First-principles data

| Compound | Symmetry | System | Theory | Remark | Result |
|---|---|---|---|---|---|
| V2CrRh5 | Amm2, no. 38 | - | DFT-PBEsol | not the ground state; doubtful: two programs disagree under PBEsol | largest spin moment on one atom 1.694 μB |
| NaRuPb2O6(001) | P2_1/c, no. 14 | t_film = 8.1 Å | DFT-r2SCAN | doubtful: the cells may differ in a second way, such as a distortion that only some of them made, so their differences needn't come from the stated change | net magnetic moment 0.12 μB per atom |
| V2WCr3 | Cmmm, no. 65 | - | MACE-MPA-0 (machine-learned potential) | - | bulk modulus 292 GPa |
| Hf4TiV2N7 | R3m, no. 160 | Nb_Hf defect (site 4 of 4), 25% Nb doping | PBEsol+DMFT | not the ground state | largest lasting moment of a d shell in the paramagnet 1.900 μB; largest instantaneous moment of a d shell 2.405 μB |
| Rb3Lu2ScPo6 | C2/m, no. 12 | - | LC-ωPBE | - | volume 37.3 Å³ per atom |
| TiCoGe | P31m | Pd substituting for Ge (next to 3 Co and 6 Ti), 1 in 9 | DFT-r2SCAN | doubtful: the reference from which the result counts may be unsound | substitution energy 0.90 eV |
| Rb2TiCl4Br2 | I4/mmm | - | HISS | - | calculated band gap 3.66 eV |
| Sc5Sb3S | P6_3/mcm, no. 193 | - | DFT-PBEsol | - | elastic constant C33 140.1 GPa; elastic constant C44 50.82 GPa; Poisson's ratio (Hill average) 0.235 |
| Ta7Ir6 | R-3m | (10-11) surface, 8.9 Å film | DFT-HSE06 | - | density of states within about 0.2 eV of the Fermi level 0.696 states/eV per atom |
| Cs2PtF6(10-10) | P-3m1, no. 164 | t_film = 10.7 Å | DFT-PBEsol | - | calculated smallest direct gap 2.690 eV |
| Mg16O4AsS11 | Cm, no. 8 | - | HSEsol | - | calculated widest gap near the Fermi level 1.438 eV; calculated gap between filled and empty levels 1.438 eV; largest spin moment on one atom 0.472 μB |
| InBiTe2 | R3m | - | revTPSS | - | calculated widest gap near the Fermi level 0.488 eV; calculated gap between filled and empty levels 0.488 eV |
| Cs2ZrCl4Br2 | C2/m | - | DFT-PBEsol | doubtful | hole mass (harmonic mean over directions) 2.988 m_e |
| Ag3Sn(100) | Imm2, no. 44 | t_film = 9.4 Å | DFT (LDA) | doubtful: it includes the strain energy of another functional's geometry | surface energy 1.05 J/m² |
| Pb4SnS3Se2 | Imm2, no. 44 | Sn_S^0 defect (site 3 of 3), 30-atom simulation cell, with respect to the elemental phases | DFT-PBEsol | - | formation energy 2.61 eV |
| TiCu5 | F-43m, no. 216 | - | DFT (LDA) | - | density of states within about 0.4 eV of the Fermi level 0.586 states/eV per atom |